{"formula": "a-InGaZnO₄ model prepared by cooling at 3 K/ps", "case": "O atom (bonded to 1 In, 1 Ga and 1 Zn at 1.88 to 2.20 Å), undefected host, quenched structure no. 2", "xc": "HSE06 on r2SCAN geometries", "remark": "such values missed their lab check; a learned potential made the glass", "quadrupole coupling C_Q of ¹⁷O [MHz]": 4.20}